Crystal & Symmetry & Functional & Volume [Å³ per atom] \\
\hline
AlPdCaGe & R3m, rhombohedral & PET-MAD-S 1.6 (machine-learned potential) & 20.8 \\
SnInNi$_2$Co$_2$Sb$_2$ & Pmm2, orthorhombic & SevenNet-0 (machine-learned potential) & 17.3 \\
SrGaTaO5 & C2/c & r2SCAN meta-GGA & 13.6 \\
LaNi2Ga5 & Immm & r²SCAN+rVV10 & 16.6 \\